Calculated properties

## GeSiC₂ (space group P4̄m2), Ga-on-Ge substitution (Ga_Ge), 1 out of 8
DFT-r2SCAN results
remark: doubtful
total spin moment ms of the cell: 0.348 μB
maximum atom-resolved spin moment: 0.024 μB

## TaNbN₂ (space group Pmm2), neutral Ta on the Nb site (Ta_Nb), 32-atom supercell
DFT-PBE results
average outward movement of the atoms coordinating the defect site: -0.010 Å
maximum atomic displacement in the host lattice: 0.011 Å

## SnSi (space group P6₃mc)
GW (G₀W₀@PBE) results
calculated VBM–CBM gap: 0.52 eV

## (010)-oriented PbSi₂Ge₃ surface (space group Imm2), 12.2 Å thick film
AM05 results
workfunction: 4.57 eV